First-principles data

At the DFT (r2SCAN) level, TaRh₂ in Cmmm (+1.5% biaxial (100) strain at constant perpendicular cell length) (remark: doubtful) shows a strain energy of 11.73 meV per atom.
According to BEEF-vdW, BaCa₂Sn in Cmcm (+0.8% isotropic strain within the (001) plane) has a N(E) within ~0.2 eV of EF of 0.494 states/eV per atom.
According to rMS-RPBEl, full-Heusler ZrCo₂Ga (+2% isotropic strain within the (001) plane) has a N(E) within ~0.2 eV of EF of 0.388 states/eV per atom, an average band velocity magnitude at EF of 3.511 10⁵ m/s, a spin polarization around the Fermi energy of 87.33 %, a maximum local spin moment of 0.728 μ_B, a strain energy of 8.578 meV per atom and a mean biaxial stress (tension positive) of 4.756 GPa.
At the hybrid DFT (HSE06) level, Ir₈Co in I4/mmm shows a formation enthalpy of 0.12 eV/atom.
According to DFT (r2SCAN), Nb₂Ru₃IrCo₂ in Pmm2 (pressurized to 5 GPa) has a lattice parameter a of 3.775 angstrom, a b of 3.821 angstrom, a c-axis length of 7.480 angstrom, a mass per unit volume of 12.30 g/cm3, a mean nearest-neighbour (NN) spacing of 2.621 angstrom and a shortest Ir–X distance (X in the first shell) of 2.644 angstrom.
According to M05, LaCu2BiO2Se2 in Cmm2 has a computed minimum direct band gap of 2.699 eV and a median photon energy hν for optical transitions of 6.886 eV.
According to DFT (r2SCAN), Nb₁₂As₃P in Fm-3 has a computed band-gap energy of 0.00 eV.
According to DFT (PBEsol), Cr₂Co₂C in R-3m has a V/N of 9.9 Å^3/atom.
At the mBEEF level, BaCrS₂ in P4/nmm (AFM ↑↑↓↓) shows a total magnetic moment per atom of 0.00 μB per atom.
At the DFT (PBEsol) level, Ga₆PAs₅ in C2 (uniaxial strain ε = +2% along [100]) shows a hole effective mass (harmonic mean over directions) of 0.082 m_e, a strain energy of 2.760 meV per atom and a uniaxial stress σ (positive in tension) of 1.997 GPa.
At the MACE-MPA-0 (machine-learned potential) level, VCoGe in Pnma (-1.6% isotropic strain within the (001) plane) shows a V/N of 12.7 Å^3/atom.
According to TM, CuHg₂GaTe₄ in I-42m (remark: doubtful: it includes the strain energy of another functional's geometry) has a formation enthalpy of -0.11 eV/atom.
At the DFT (r2SCAN) level, LiScTaCoCu₂Al₃ in Pm (+1.6% isotropic strain within the (001) plane) shows a V/N of 15.3 Å^3/atom.
At the GFN1-xTB (tight binding) level, SiGe₇ in P-4m2 shows a V/N of 24.0 Å^3/atom.
According to HISS, Ta₅Pd in C2/m has a N(E) within ~0.2 eV of EF of 0.513 states/eV per atom.
According to hybrid DFT (HSE06), Pb2Bi2S5 in P3m1 (P3m1 order with 36% unlike pairs) (remark: doubtful) has a computed band-gap energy of 0.41 eV.
At the BEEF-vdW level, CsUTiTe₅ in Pmma shows a total magnetic moment per atom of 0.24 μB per atom.
At the revTPSS level, Al₈P₃Sb₅ in P3m1 shows a computed band-gap energy of 0.26 eV.
At the DFT (r2SCAN) level, Ca4Ni4Si3Ge in R3 (on the lattice of Ca4Pt4Si3Ge) shows a mean nearest-neighbour (NN) spacing of 2.514 angstrom and an average distance from the Ni site to its 3 nearest neighbors of 2.290 angstrom.
At the hybrid DFT (HSE06) level, WPBi in I4/mmm shows a computed band-gap energy of 0.00 eV.
At the r²SCAN+D3(BJ) level, ScPS4 in P-1 (-1.5% biaxial strain in the (001) plane) shows a V/N of 21.3 Å^3/atom.
At the hybrid DFT (HSE06) level, SrAgTeF in P4/nmm shows a computed band-gap energy of 2.38 eV.
At the PBEsol+SOC level, Fe₇Si₂O₁₂ in C2/c shows a total magnetic moment per atom of 1.20 μB per atom.
At the BEEF-vdW level, CdCu₄S₅ in I-4 (lattice parameters set to MnCu₄S₅ values) shows a computed band-gap energy of 0.00 eV.
According to MS1, Ir3Si in I4/mcm has a N(E) within ~0.2 eV of EF of 0.505 states/eV per atom.
At the SevenNet-l3i5 (machine-learned potential) level, NbCo₄Al₃ in I4/mmm (remark: without LO-TO splitting) shows a highest phonon wavenumber at q = 0 (without LO–TO splitting) of 327 1/cm.
According to DFT (PBEsol), Cr₃WTi₂C₆ in C2/m has a N(E) within ~0.4 eV of EF of 0.639 states/eV per atom, a spin polarization around the Fermi energy of 27.80 % and a maximum local spin moment of 0.976 μ_B.
According to DFT (LDA), NbSi in P6₃/mmc (remark: doubtful: it includes the strain energy of another functional's geometry) has an energy relative to the Cmmm phase of -14.10 meV per atom.
At the MEAM (force field) level, Fe4Co5 in I4/mmm shows a bulk elastic modulus of 208 GPa.
According to DFT (r2SCAN), Zr₃VN in C2/m has a V/N of 17.8 Å^3/atom.
According to DFT (r2SCAN), HfTi₂GeO₈ in Cmmm (lattice parameters set to HfSn₂GeO₈ values) has a computed band-gap energy of 2.06 eV.
According to PET-OMat-S (machine-learned potential), Ce₂Pt₄ZnSn₃ in P-4m2 (-1.5% isotropic strain within the (110) plane) has a V/N of 22.2 Å^3/atom.